reaction CoCp2(g) + 4 SiH3Cl(g) → CoSi2(s) + 2 SiCl2(g) + 5 C2H2(g) + 6 H2(g) / ωB97M(2) with measured sublimation enthalpies and rev-vdW-DF2's formation energy of the solid (remark: the same calculation in ωB97M-V missed its lab check) / reaction enthalpy at 298 K: 11.43 eV
the reaction Rh(C2H4)2(acac)(g) + 3/14 CH3OH(g) → Rh(s) + 5/7 Hacac(g) + 17/7 C2H4(g) + 3/14 HCHO(g) + 4/7 CO(g), Hacac: acetylacetone (enol), acac: acetylacetonate / CCSD(T) with measured sublimation enthalpies / reaction enthalpy at 298 K: 0.64 eV
reaction Sc(MeCp)3(g) + Si2Cl6(g) → ScSi(s) + 1/2 MeCpH(g) + 5/2 cyclo[C(CH2)CHCHCHCH](g) + SiCl4(g) + 2 HCl(g), MeCpH: 1-methylcyclopentadiene / CCSD(T) with measured sublimation enthalpies and rev-vdW-DF2's formation energy of the solid / reaction enthalpy at 298 K: 6.11 eV
the reaction Ru(CH2CHCHCH2)(PhEt)(g) + 6 N2H4(g) → Ru(s) + 12 HCN(g) + 14 H2(g), PhEt: ethylbenzene / CCSD(T) with measured sublimation enthalpies / reaction enthalpy at 298 K: 8.22 eV
reaction Co(iPr-amd)2(g) + 24 H2O(g) → Co(s) + 12 CO2(g) + 4 HCN(g) + 39 H2(g), iPr-amd: N,N'-diisopropylacetamidinate / ωB97M(2) with measured sublimation enthalpies (remark: the same calculation in ωB97M-V missed its lab check) / reaction enthalpy at 298 K: 18.24 eV
reaction Ni(dmap)2(g) + 2 Al(CH3)3(g) → Ni(s) + 2 Al(dmap)(CH3)2(g) + C2H2(g) + 2 H2(g), dmap: 1-dimethylamino-2-propoxide / ωB97M(2) with measured sublimation enthalpies (remark: the same calculation in ωB97M-V missed its lab check) / reaction enthalpy at 298 K: -0.61 eV
TiCl4(g) + 12 SiH2I2(g) → TiSi2(s) + 6 SiI4(g) + 4 SiH3Cl(g) + 6 H2(g) / CCSD(T) with measured sublimation enthalpies and rev-vdW-DF2's formation energy of the solid / reaction enthalpy at 298 K: -0.85 eV
W(s) formation from W(CO)6(g) and 3 H2O2(g) with 6 CO2(g) and 3 H2(g) as by-products / CCSD(T) with measured sublimation enthalpies / reaction enthalpy at 298 K: -10.34 eV
reaction 3 MoO2Br2(g) + 2 Si2H6(g) → Mo(s) + 2 MoOBr3(g) + 4 SiO(g) + 6 H2(g) / ωB97M(2) with measured sublimation enthalpies (remark: the same calculation in ωB97M-V missed its lab check) / reaction enthalpy at 298 K: 4.34 eV
reaction Ni(iPr-dad)2(g) + SiH4(g) → NiSi(s) + 2 iPr-dad(g) + 2 H2(g), iPr-dad: 1,4-diisopropyl-1,4-diazabutadiene / ωB97M(2) with measured sublimation enthalpies and rev-vdW-DF2's formation energy of the solid (remark: the same calculation in ωB97M-V missed its lab check) / reaction enthalpy at 298 K: -0.65 eV
the reaction MoF6(g) + 4 SiH3N(CH3)2(g) → MoSi2(s) + 2 SiHF3(g) + 4 HN(CH3)2(g) + 3 H2(g) / CCSD(T) with measured sublimation enthalpies and rev-vdW-DF2's formation energy of the solid / reaction enthalpy at 298 K: -9.87 eV
Pt(s) formation from PtF6(g) and 3 SiH4(g) with 3 SiF2(g) and 6 H2(g) as by-products / ωB97M-V with measured sublimation enthalpies (remark: this method missed its lab check) / reaction enthalpy at 298 K: -14.87 eV